TaNb<sub>5</sub>S<sub>6</sub> (tantalum niobium sulfide) [P-31m, trigonal], +3% biaxial strain in the (0001) plane
functional: r²SCAN
remark: without LO-TO splitting
top optical phonon: 362 cm⁻¹